{"formula": "BaIrCu2", "sg": "R-3m, rhombohedral", "xc": "r2SCAN", "quadrupole coupling size (Ir) [MHz]": 365, "highest NQR line (Ir) [MHz]": 183}
{"formula": "ScIr4Sn6", "sg": "I-42m, tetragonal", "case": "recoil-free γ-ray resonance absorption by iridium-193", "xc": "r2SCAN", "quadrupole splitting (Ir) [mm/s]": -0.74, "field gradient Vzz (Ir) [×10²¹ V/m²]": -4.38, "field gradient's asymmetry (Ir)": 0.74}
{"formula": "TlHgPuBr6", "sg": "P-31c", "xc": "r2SCAN+U", "field gradient Vzz (Hg) [×10²¹ V/m²]": 0.82, "field gradient's asymmetry (Hg)": 0.44, "quadrupole coupling size (Hg) [MHz]": 7.71, "highest NQR line (Hg) [MHz]": 3.98}
{"formula": "ordered GdOBr0.5Cl0.5", "sg": "P4mm, tetragonal", "xc": "r2SCAN+SOC", "magnetic anisotropy constant [MJ/m³]": -0.14, "magnetic anisotropy energy [meV per magnetic atom]": -0.047}
{"formula": "γ′-Ni4N", "xc": "r2SCAN+SOC", "magnetic anisotropy constant [MJ/m³]": -0.67, "magnetic anisotropy energy [meV per magnetic atom]": -0.21}
{"formula": "ZnGeAs2", "sg": "P-4m2, tetragonal", "xc": "HSE06+SOC", "undoped Seebeck coefficient with scattering by density of states (300 K) [μV/K]": -99, "undoped Seebeck coefficient with scattering by density of states (600 K) [μV/K]": -143, "undoped Seebeck coefficient with scattering by density of states (900 K) [μV/K]": -131}
{"formula": "Co3AuSb12", "sg": "R-3", "xc": "r2SCAN+rVV10", "field gradient Vzz (Au) [×10²¹ V/m²]": -1.38, "field gradient's asymmetry (Au)": 0.00}
{"formula": "LaPtAu11", "sg": "C2/m, monoclinic", "xc": "r2SCAN", "field gradient Vzz (Pt) [×10²¹ V/m²]": 14.7, "field gradient's asymmetry (Pt)": 0.61}